First-principles data

compound & symmetry & case & functional & remark & log10 of the boron solubility (atoms per host atom) at 100 °C \\
\hline
Pd₂Si & P6̄2m & boron interstitial, B₂H₆/H₂ atmosphere at 1 bar per gas, in the absence of compound formation & r²SCAN+rVV10 on rescaled r²SCAN geometries & not checked against measurements & -6.3 \\